Q: What does optB88-vdW//rev-vdW-DF2 give for the reaction HCN* → CH* + N* on Ru(0001) (remark: the same calculation in rev-vdW-DF2 missed its lab check)?
A: The forward activation barrier from the adsorbed reactant is 0.64 eV and the ETS − E(gas-phase reactant) is -1.23 eV.

Q: What does optB88-vdW//rev-vdW-DF2 give for the reaction Al(CH3)I* → AlI* + CH3* on Mo(111) (remark: the same calculation in rev-vdW-DF2 missed its lab check)?
A: The forward activation barrier from the adsorbed reactant is 0.33 eV.